Calculated properties

Within revPBE+D3, an ultrathin sheet of ordered Sb2S1.5Se1.5 (Pmc21) (2 layers thick) (remark: doubtful) is found to have an electron affinity χ of 3.94 eV.

Within HSE06@PBE, the (100) surface of InGaSTe (Pmn21) (8.2 Å film) is found to have an electron affinity χ of 4.83 eV.

ordered Mg0.5Cd0.5S (11-20) (R-3m) (film thickness 11.4 Å) was studied in PBE, where its electron affinity χ equals 4.33 eV.

Within LDA, an ultrathin sheet of carborundum is found to have an electron affinity χ of 2.79 eV.

Within WC, an ultrathin sheet of ordered W0.75Mo0.25S1.75Te0.25 (Cm) (2 layers thick) (remark: doubtful) is found to have an electron affinity χ of 3.72 eV.

Within LDA, Bi substituting for Ge in a sheet of GeTiO3 (1 in 6) (remark: doubtful) is found to have an electron affinity χ of 3.34 eV.

Within HSE06@PBE, an ultrathin sheet of ordered W0.5Mo0.5STe (Cm) (1-layer) (remark: doubtful) is found to have an electron affinity χ of 2.87 eV.

CsGeBr2Cl (010) (Cm) (film thickness 8.0 Å) was studied in PBE, where its electron affinity χ equals 2.98 eV.

The (11-20) surface of MgCd4Se3Te2 (R3m) (6.6 Å film) was studied in LAK, where its electron affinity χ equals 3.63 eV.

The (11-20) surface of InGaNAs (R3m) (5.7 Å film) was studied in PBE, where its electron affinity χ equals 4.69 eV.

Within PBEsol, a sheet of GeBiAsSe4 (remark: doubtful) is found to have an electron affinity χ of 4.96 eV.

A sheet of Si3H (with Cl for the outermost H) was studied in r2SCAN, where its electron affinity χ equals 4.75 eV.

Within PBE, an ultrathin sheet of ordered SnSe1.25S0.75 (Cm) (2 layers thick) (remark: doubtful) is found to have an electron affinity χ of 5.37 eV.

Within PBE, the (11-20) surface of Ga2AsSb (P3m1) (4.2 Å film) is found to have an electron affinity χ of 3.73 eV.

An ultrathin sheet of diantimony tritelluride (Pnma) (2 layers thick) was studied in PBE+D3(BJ), where its electron affinity χ equals 4.05 eV.

Within LDA, an ultrathin sheet of ordered PtS0.5Se1.5 (Cm) (1-layer) (remark: doubtful) is found to have an electron affinity χ of 4.81 eV.

Within PBE+D3(BJ), a sheet of BiSbTe3 (R-3m) (1 layer) is found to have an electron affinity χ of 4.23 eV.

Within HSE06@PBE, an ultrathin sheet of ZrAsBr (P3m1) (3 layers thick) (remark: doubtful: differences from other cells or methods may come from unequal k-meshes, smearings or other settings) is found to have an electron affinity χ of 5.42 eV.

Within PBE, ordered Cd0.5Zn0.5O (11-20) (P3m1) (film thickness 5.2 Å) is found to have an electron affinity χ of 4.69 eV.

Within PBEsol, h-magnesium monoxide (11-20) (film thickness 7.0 Å) is found to have an electron affinity χ of 2.30 eV. Measurements on MgO (Fm-3m) find an electron affinity of 1.2 eV.

Te2Se (100) (C2) (film thickness 10.8 Å) was studied in HSE03, where its electron affinity χ equals 4.05 eV.

Within LDA, an ultrathin sheet of ordered MoSe0.5Te1.5 (remark: doubtful: the k-points may have missed a band edge, or a crossing of bands) is found to have an electron affinity χ of 4.59 eV.

PdTeSe (11-20) (P3m1) (film thickness 3.9 Å) was studied in r2SCAN+rVV10, where its electron affinity χ equals 4.12 eV.

Within RPBE+D3, the (111) surface of C (Fd-3m) (18.6 Å film, hydrogen-capped) is found to have an electron affinity χ of 0.88 eV.

Within PBE, a (010)-oriented surface of arsenopyrite (iron arsenide sulfide) (film thickness 5.6 Å) (remark: doubtful) is found to have an electron affinity χ of 4.66 eV.

Li2BiNbO6 (11-20) (R-3) (film thickness 5.3 Å) was studied in BLYP, where its electron affinity χ equals 5.46 eV.

indium monoiodide (100) (Cmcm) (film thickness 9.5 Å) was studied in PBE0@PBE, where its electron affinity χ equals 2.96 eV.

Within HSE06, aluminium antimonide (110) (film thickness 6.5 Å) is found to have an electron affinity χ of 4.95 eV. Experiment gives the (110) surface of AlSb (F-43m) an electron affinity of 3.6 eV (single crystal, (110) face, 300 K).

Within PBE+rVV10L, common salt (110) (film thickness 18.1 Å) is found to have an electron affinity χ of 2.04 eV. Measurements on NaCl (Fm-3m) find an electron affinity of 0.5 eV.

An ultrathin sheet of tetragonal tin(II) oxide (2 layers thick) was studied in LDA, where its electron affinity χ equals 3.71 eV. As measured, SnO (P4/nmm) has an electron affinity of 3.8 eV (printed film about 4 nm thick, UPS).

Within PBEsol, the (110) surface of zinc-blende AlP (F-43m) (9.7 Å film) is found to have an electron affinity χ of 4.76 eV.

GaAl2P2N (100) (Imm2) (film thickness 7.2 Å) was studied in AM05, where its electron affinity χ equals 4.39 eV.